polar orthorhombic hafnium oxide (space group Pca2$_{1}$, orthorhombic), Al–Si complex (AlHf–SiHf), charge -1, C1 symmetry, local vibrational mode: the highest of 3, mainly a stretch of O-Si by r²SCAN (remark: its lab check passed, but had no case like this) -> harmonic frequency ω 912 cm^-1, harmonic frequency with the defect's ²⁸Si replaced by ³⁰Si 901 cm^-1, ¹⁸O-labelled mode wavenumber in the harmonic approximation (label replacing one ¹⁶O at 1.64 Å from the Si of the defect) 900 cm^-1
β-Si3N4(0001) with 6.0 NH2 and 6.0 NH per nm², band of the Si-N stretch of NH2 bonded to Hf and Si (4 modes per cell) at the reacting site after the step N-HfCl3* + N2H4 → N-HfCl2(NHNH2)* + HCl (earlier: HfCl4 binds at N-H and loses Cl as HCl), 1.5 nm² cell by r²SCAN+rVV10 (remark: such values missed their lab check in r2SCAN+rVV10; the product may have lower forms) -> harmonic band position averaged over modes with intensities as weights 803 cm^-1, harmonic wavenumber ν̃ of the deuterated analogue (D instead of H) 788 cm^-1
amorphous InGaZnO$_{4}$ slab bearing 6.9 OH per square nanometer of surface, band of the bend of OH bonded to Ga and In (one mode per cell) at the reacting site before the step O-H* + SiH3(NiPr2) → O-SiH3* + HNiPr2, computational cell 1.2 nm² in area by rev-vdW-DF2 (remark: such values missed their lab check in r2SCAN+rVV10; one small patch, and a learned potential made the glass) -> harmonic frequency ω 918 cm^-1
Mo(110) with no preadsorbed species, band of the symmetric Mo-C stretch of CH3 bonded to three Mo (one mode per cell) at the reacting site after the step AlMe2(OiPr) → AlMe(OiPr)* + Me*, computational cell 1.1 nm² in area by r²SCAN+rVV10 (remark: such values missed their lab check in r2SCAN+rVV10; the product may have lower forms) -> harmonic frequency ω 410 cm^-1